α-CaF2(111)/trigonal Pr2O3(01-11) junction, coincidence cell 2
functional: r2SCAN+rVV10 with HSE06 band edges
remark: 4f levels left out
valence band step from Pr2O3 to CaF2: -3.65 eV
conduction band step from Pr2O3 to CaF2: 0.650 eV

B1 NaH(100)/tetragonal Sr4P2O(001) junction
functional: r2SCAN+rVV10 with HSE06 band edges
valence band step from Sr4P2O to NaH: -1.86 eV
conduction band step from Sr4P2O to NaH: 1.13 eV

rhombohedral Al2O3(01-12)/orthorhombic AlInN2(010) [wurtzite (10-10)] junction
functional: r2SCAN+rVV10 with HSE06 band edges
valence band step from AlInN2 to Al2O3: -2.47 eV
conduction band step from AlInN2 to Al2O3: 3.21 eV

cubic BaF2(110)/orthorhombic GaO2H(100) junction
functional: r2SCAN+rVV10 with HSE06 band edges
valence band step from GaO2H to BaF2: -0.0776 eV
conduction band step from GaO2H to BaF2: 3.23 eV

P63mc InN(10-10) on Fm-3m NdN(100)
functional: r2SCAN+rVV10 with HSE06 band edges
remark: 4f levels left out
valence band step from NdN to InN: -0.788 eV
conduction band step from NdN to InN: -0.599 eV

trigonal MgCl2(0001)/cubic Li2Te(111) junction
functional: r2SCAN+rVV10 with HSE06 band edges
valence band step from Li2Te to MgCl2: -4.46 eV
conduction band step from Li2Te to MgCl2: -0.379 eV

TiO2(100) (P4_2/mnm)/hexagonal MoTe2(0001) junction
functional: r2SCAN+rVV10 with HSE06 band edges
valence band step from MoTe2 to TiO2: -2.69 eV
conduction band step from MoTe2 to TiO2: -0.525 eV

tetragonal PbClF(001)/orthorhombic MgB7(010) junction
functional: r2SCAN+rVV10 with HSE06 band edges
valence band step from MgB7 to PbClF: -2.74 eV
conduction band step from MgB7 to PbClF: -0.604 eV

cubic PbS(100)/B1 MgO(100) junction, coincidence cell 2
functional: r2SCAN+rVV10 with HSE06 band edges
valence band step from MgO to PbS: 2.23 eV
conduction band step from MgO to PbS: -4.02 eV

cubic NaCl(100)/tetragonal BaTiO3(100) junction, coincidence cell 2
functional: r2SCAN+rVV10 with HSE06 band edges
valence band step from BaTiO3 to NaCl: -0.397 eV
conduction band step from BaTiO3 to NaCl: 3.00 eV

orthorhombic Ba2In2O5(100)/B3 AlSb(100) junction
functional: r2SCAN+rVV10 with HSE06 band edges
valence band step from AlSb to Ba2In2O5: -1.18 eV
conduction band step from AlSb to Ba2In2O5: -0.556 eV

orthorhombic RbO(001)/cubic InP(110) junction
functional: r2SCAN+rVV10 with HSE06 band edges
valence band step from InP to RbO: 0.819 eV
conduction band step from InP to RbO: 2.94 eV